Ta/InAlAs₂(001) contact by r2SCAN with HSE06 band edges (remark: this method failed a lab check: a barrier's change between two contacts on one III–V crystal; this method failed a lab check: a barrier's change between two nitrides or other such compounds on Si or Ge) -> electron barrier 0.51 eV, hole barrier 0.85 eV
CrGeTe₃(0001) (R3̄) with a V₃Ge(111) (Pm3̄n) overlayer by r2SCAN+rVV10 with HSE06 band edges (remark: this method failed a lab check: a barrier's change between two metals on one substrate) -> electron barrier 0.23 eV, hole barrier 0.32 eV
monolayer BiOCl on RuAl(110) by r2SCAN+rVV10 with HSE06 band edges (remark: this method failed a lab check: a barrier's change between two contacts, against spectra) -> electron barrier -0.368 eV
GaPO₄(0001) (P3₁21) with a CuS(0001) (P6₃/mmc) overlayer by r2SCAN+rVV10 with HSE06 band edges (remark: this method failed a lab check: a barrier's change between two metals on one substrate) -> electron barrier 3.09 eV, hole barrier 3.62 eV
BiCuS₂(001) (Pnma) with a Ta₂C(011̄1) (P3̄m1) overlayer by r2SCAN+rVV10 with HSE06 band edges (remark: this method failed a lab check: a barrier's change between two metals on one substrate) -> electron barrier 0.19 eV
TiₓZr₁₋ₓO₂ (x = 0.9)/monolayer MoS₂ interface by r2SCAN with hybrid band edges (remark: a learned potential made the glass; this method failed its lab check) -> electron barrier 0.422 eV
Bi₁₂SiO₂₀(100) (I23) with a Ti₃B₄(001) (Immm) overlayer by r2SCAN+rVV10 with HSE06 band edges (remark: this method failed a lab check: a barrier's change between two metals on one substrate) -> electron barrier 0.01 eV
Zr₃GeO₈(001) (I4̄2m) with a NbAs(001) (I4₁md) overlayer by r2SCAN+rVV10 with HSE06 band edges (remark: this method failed a lab check: a barrier's change between two metals on one substrate) -> electron barrier 1.46 eV, hole barrier 4.26 eV